compound  system  theory  remark  cleavage work within the WSi2 film or substrate, leaving its interfacial layer attached [J m-2]
coincidence interface of tetragonal WSi2(110) with N-terminated TiN(111)  surface cell ratio 4:9, misorientation 0.2°, ε1 = 1.2% and ε2 = 0.4% in TiN  RPBE  not checked against measurements; an idealized interface; a lower structure may exist  3.96
coincidence interface of tetragonal WSi2(110) with Si-terminated 3C-SiC(111)  surface cell ratio 4:9, misorientation 0.2°, ε1 = -1.7% and ε2 = -2.5% in SiC  RPBE  not checked against measurements; an idealized interface  3.49